formula, symmetry, theory, remark, V/N [A^3/atom]
ScInN2, "P4/mmm, tetragonal", DFT-PBEsol, -, 11.9
FeAu3, Pm-3m, DFT-PBEsol, not the ground state, 16.0